Simulation summary

| formula | system | functional | H–Si Mayer BO (additional inter-reactant bond) | sum of Hirshfeld charges on the atoms of the first reactant [e] |
|---|---|---|---|---|
| ligand-transfer intermediate in the gas-phase reaction PtH(CH3)(CO)2 + SiH4 → PtH2(CO)2 + SiH3CH3 | singlet, whose only reacting bonds are the old Pt-C and the new Pt-H | ωB97X-D3(BJ) | 0.13 | 0.19 |